First-principles data

HSE06+D3(BJ) gives a neutral S vacancy (6-fold site) in Bi₂Sb₂S₃ (R3̄m) (relative to the pure elements, supercell of 28 atoms) (remark: doubtful: it includes the strain energy of another functional's geometry) a defect formation enthalpy ΔHf of 2.68 eV.